According to r²SCAN, Er on Ge's site in zinc-blende GeSi (ordered model, charge +1, Er relaxed off the site) has an off-centre shift of erbium relative to the lattice site of 0.83 angstrom.